Computed values

tetragonal Pb3GeSe4 (space group No. 123) by SevenNet-0 (machine-learned potential) -> elastic modulus C44 11.91 GPa, νH 0.276, polycrystalline longitudinal sound velocity 3.185 km s⁻¹, polycrystalline transverse sound velocity 1.772 km s⁻¹, Debye temperature (elastic) 192.2 K
body-centered cubic silver by PBE -> density of states N(E) averaged over approximately EF ± 0.2 eV 0.287 states/eV per atom, Fermi velocity averaged over the Fermi surface 13.73 10⁵ m/s, elastic modulus C11 82.75 GPa, elastic modulus C12 91.38 GPa, elastic modulus C44 53.57 GPa
rhombohedral ZnPbSe2 (space group No. 166) by rev-vdW-DF2 -> formation energy from the elements -0.44 eV atom⁻¹
rhombohedral CdCl2 (cadmium chloride) (space group No. 166) by PBE+D3(BJ) -> lattice parameter a 3.858 angstrom, c 17.46 angstrom, ρ 4.057 g/cc, avg. NN distance rNN 2.655 angstrom, distance from cadmium to the closest atom in its first coordination shell 2.655 angstrom, maximum first-shell bond length around cadmium 2.655 angstrom; vs experiment: a = 3.854, c = 17.46 Å (hexagonal), density = 4.047 g/cm³ (298 K, specific gravity)
trigonal Al3PAsSb (space group No. 156), external pressure of 6 GPa by PET-MAD-S 1.6 (machine-learned potential) -> lowest zone-center optical phonon frequency (negative if imaginary) 52.06 cm-1
tetragonal SnMg2PCl3 (space group No. 123) by LDA -> lattice parameter a 5.334 angstrom, c 5.379 angstrom, ρ 3.306 g/cc, avg. NN distance rNN 2.667 angstrom
MgSnZn2O4 (space group C2/m), at 4 GPa by SevenNet-0 (machine-learned potential) -> average volume per atom 11.6 Å³ per atom
RePtSb (space group F-43m), on the lattice of MnPtSb by AM05 -> net magnetic moment μ 0.40 Bohr magnetons per atom
rhombohedral AlInO3 (space group No. 161), uniaxial [1-100] strain of -0.75% by PET-OMAD-S (machine-learned potential) -> energy relative to the unstrained structure 0.501 meV per atom, stress along the uniaxial loading direction (positive for tension) -2.118 GPa
rhombohedral Al2YTiO6 (space group No. 155) by SevenNet-l3i5 (machine-learned potential) -> formation energy from the elements -2.96 eV atom⁻¹
monoclinic Ge5SnN8 (space group No. 6) by vdW-DF-C09 -> conduction-band effective mass 0.21 m_0
rhombohedral Nb2LiRbO6 (space group No. 155) by PBE (remark: doubtful: it includes the strain energy of another functional's geometry) -> formation energy from the elements -2.37 eV atom⁻¹
rhombohedral Al3BAs4 (space group No. 160) by LDA -> average volume per atom 20.2 Å³ per atom
tetragonal Y2Ba3S6 (space group No. 139), strained +2.25% in shear between [100] and [001] by PBEsol -> energy relative to the unstrained structure 0.261 meV per atom, shear stress 0.166 GPa
MoMnB8 (space group P2/m) by WC -> density of states N(E) averaged over approximately EF ± 0.2 eV 0.146 states/eV per atom, spin polarisation in the vicinity of the Fermi level 17.95 %, maximum site-projected spin moment 0.642 μ_B
orthorhombic Mo3WS6Te2 (space group No. 44), +1.5% (010) biaxial strain by rev-vdW-DF2 (remark: doubtful: the gap is so narrow that the bands may be inverted) -> conduction-band effective mass 0.52 m_0
trigonal InGaN2 (space group No. 156) by PBEsol -> average volume per atom 13.4 Å³ per atom
NiCl2 (nickel chloride), atomically thin sheet, under an in-plane biaxial strain of -1.2% by PBEsol -> E_vac − E_CBM 5.31 eV
CuAu-type GaInP2, -1% (001) biaxial strain by PBE -> energy relative to the unstrained structure 1.617 meV per atom, mean in-plane normal stress in the tension-positive convention -1.076 GPa
Cs2HfBr3I3 (space group R3m) by r2SCAN -> calculated smallest valence-to-conduction band gap at the same k-point 2.814 eV
cubic zinc sulfide by LDA -> νH 0.312, polycrystalline longitudinal sound velocity 5.625 km s⁻¹, polycrystalline transverse sound velocity 2.938 km s⁻¹, Debye temperature (elastic) 368.6 K; vs experiment: Poisson's ratio = 0.29 (sphalerite, CVD material), longitudinal speed of sound = 5.38 km/s (sphalerite, isotropic polycrystalline average), transverse speed of sound = 2.56 km/s (sphalerite), Debye temperature = 315 K (zincblende)
monoclinic Mn3Hg2O8 (space group No. 12) by PBE (remark: doubtful) -> harmonic average of the effective mass of holes over crystal directions 4.483 m_0
orthorhombic Sn2GeC5 (space group No. 25) by PBE -> density of states N(E) averaged over approximately EF ± 0.2 eV 0.231 states/eV per atom
wurtzite mercury sulfide by PBE (remark: doubtful) -> shear modulus (VRH average) 14.81 GPa, VRH Young's modulus 40.45 GPa, elastic modulus C11 71.58 GPa, elastic modulus C12 44.40 GPa, elastic modulus C13 34.63 GPa, elastic modulus C33 81.72 GPa